Computed values

Calculations on Mo3 Ni1 (Pm3̄m) with DFT (PBEsol) yield an elastic stiffness coefficient c44 of 148.8 GPa, a direction-averaged Drude plasma frequency of 7.636 eV, an orientation-averaged ρλ product of 5.902 10⁻¹⁶ Ω m², a Hill-averaged Poisson ratio of 0.351, a polycrystalline P-wave velocity of 6.080 km/s and a speed of sound (shear waves, polycrystal) of 2.910 km/s.

With DFT (PBEsol), we obtain for Mg1 Se3 Zn2 (I4̄m2) a direction-averaged hole mass mh (harmonic mean) of 0.301 m0, a modulus of rigidity (Hill average) of 22.56 GPa, a Young's modulus (Voigt–Reuss–Hill average) of 59.97 GPa, an elastic stiffness coefficient c11 of 96.68 GPa and an elastic stiffness coefficient c12 of 29.05 GPa.